Calculated properties

crystal	symmetry	case	functional	remark	a_iso(⁷Li) [MHz]	axial component b of the ⁷Li hyperfine tensor (A∥ = A_iso + 2b) [MHz]	CQ(⁷Li) [MHz]	local spin population from Voronoi analysis [electrons]
wurtzite GaN	P63mc	Li on Ga's site next to a vacancy of N, charge 0, spin 1/2, about Cs symmetry, nucleus: Li with 3 N at 1.95 to 1.96 Å, part of the defect, 3.51 Å from the atom with the most spin	DD-PBE0 on HSE06 geometries	this charge is never the stable one	-1.10	1.16	-0.42	0.056